Task: estimate the PBEsol result for IrNiCu5 (Cm).
Answer: density of electronic states g(E) within roughly 0.4 eV on either side of the Fermi level 0.700 states/eV per atom

Q: What does LDA give for CoPt3 (P-6m2)?
A: The density of electronic states g(E) within roughly 0.4 eV on either side of the Fermi level is 1.227 states/eV per atom, the spin polarization near E_F is -39.52 % and the maximum local spin moment is 1.971 μB.
In the lab, CoPt3 (L1_2 ordered, Pm-3m) shows an ordered moment of 1.64 μB (for Co, bulk, chemically ordered, polarized neutron scattering).